## HfZr [P-6m2, No. 187], (20-21)-oriented surface
r2SCAN results
surface energy: 1.92 J/m2

## Cs2NaSbCl6 double perovskite [Fm-3m, #225]
r2SCAN+rVV10 results
density-of-states mass of the electrons: 1.63 mₑ
density-of-states mass of the holes: 8.38 mₑ
electrons' least distance to the next band, among the states near their edge: 0.71 eV
electron mass in the lightest direction: 0.63 mₑ
electron mass in the heaviest direction: 0.63 mₑ
distance from the electrons' edge to the other spin's: 0.00 eV

## BaPd<sub>4</sub>Tl<sub>2</sub> [I4/mcm, No. 140]
r2SCAN, with independent particles results
film's extinction coefficient k at 193 nm: 1.46
film's refractive index n at 193 nm: 1.30

## InAlTe3 [Cc]
DD-r2SCANH with spin-orbit coupling results
calculated band gap: 1.64 eV

## Sc<sub>5</sub>TiN<sub>6</sub> [C2/m, No. 12]
r2SCAN+DMFT at 600 K, paramagnetic, with an assumed rate for phonons results
remark: with mostly assumed scattering
resistivity at 600 K by DMFT: 47 μΩ cm
Seebeck coefficient at 600 K by DMFT: -3.9 μV/K

## Y<sub>3</sub>O [R-3c, No. 167]
r2SCAN+rVV10 results
shear modulus: 37 GPa
Young's modulus: 94 GPa

## Sr<sub>5</sub>W<sub>2</sub>N<sub>7</sub> [P-1, No. 2]
r2SCAN, of the electrons alone, at long wavelengths results
birefringence: 0.131
refractive index: 2.255

## Hf2Ti3C4 [C2/m]
r2SCAN results
mean ε2 of the transitions between bands from 800 to 2500 nm: 18.3
mean absorption of a small sphere in water from 700 to 1350 nm: 6.14 μm² per μm³
mean absorption of a small sphere in water from 400 to 700 nm: 12.7 μm² per μm³

## GeTeS [P2<sub>1</sub>/c, No. 14]
r2SCAN results
electronic permittivity by r2SCAN: 8.24

## AgIn<sub>2</sub>AsSe<sub>2</sub> [I-4m2, No. 119]
r2SCAN+rVV10 results
remark: without scattering by electrons
lattice thermal conductivity along a at 300 K by the Boltzmann equation in r2SCAN: 1.64 W/(m K)
lattice thermal conductivity along b at 300 K by the Boltzmann equation in r2SCAN: 1.64 W/(m K)
lattice thermal conductivity along c at 300 K by the Boltzmann equation in r2SCAN: 0.73 W/(m K)
mean lattice thermal conductivity with one isotope of each element at 300 K by the Boltzmann equation in r2SCAN: 1.34 W/(m K)
lattice thermal conductivity in its best direction at 300 K by the Boltzmann equation in r2SCAN: 1.64 W/(m K)

## Ca<sub>2</sub>MnTaO<sub>6</sub> [P2<sub>1</sub>/m, No. 11]
HSE06 results
calculated least direct gap: 2.49 eV

## ScInN2 [Pmc21]
Boltzmann equation in the hybrid HSE06 results
share of the lattice thermal conductivity that is tunnelling between modes at 300 K by the Boltzmann equation in HSE06: 0.21 %
ratio of the best direction's lattice thermal conductivity to the worst's at 300 K by the Boltzmann equation in HSE06: 1.51
lattice thermal conductivity in its worst direction at 300 K by the Boltzmann equation in HSE06: 39.36 W/(m K)
mean width of the phonons, as a share of their frequency, at 300 K by the Boltzmann equation in HSE06: 0.45 %
mean lattice thermal conductivity in HSE06 at 300 K: 47.8 W/(m K)

## Hg<sub>2</sub>PbGeP<sub>4</sub> [I-4, No. 82]
r2SCAN results
shear modulus: 32 GPa
Young's modulus: 82 GPa

## Sr<sub>3</sub>LaNb<sub>3</sub>O<sub>12</sub> [R3, No. 146]
r2SCAN results
formation energy: -3.28 eV/atom

## CaB2C6 [Amm2]
DD-RSH-CAM results
calculated excess of the least direct gap over the band gap by DD-RSH-CAM: 0.00 eV

## Cu<sub>3</sub>Zn(P<sub>2</sub>O<sub>7</sub>)<sub>2</sub> [P1, No. 1]
r2SCAN+U with the gap of HSE06, with independent particles results
film's extinction coefficient k at 193 nm: 0.13
film's refractive index n at 193 nm: 1.68